BeHgS$_2$ (Cm) by DFT-HSE06 => calculated E$_{gap}$ 2.12 eV
Cs$_2$NaAsBr$_2$Cl$_4$ (I4/mmm) by MS-B86bl => calculated E$_{gap}$ 3.08 eV
Sr$_2$SI$_2$ (P$\bar{3}$m1) by optB88-vdW => calculated E$_{gap}$ 3.23 eV
ZrMoS$_4$ (Pm) by rVV10 => E$_f$ -1.13 eV per atom